DFT results

We ran r²SCAN on O_i point defect near the interface of a-Al2O3 on a-InGa3Zn2O8 (2.9 Å into the amorphous Al2O3 from interface 2, bonded to 4 Al at charge +2, bonded to 3 Al at charge -2) (remark: one site in one model; shallow levels aren't counted) and found that its q(E_F = E_VBM), a-InGa3Zn2O8 is 0.00 e and its equilibrium defect charge in the n-type limit, E_F = E_C of amorphous InGa3Zn2O8 is -2 e.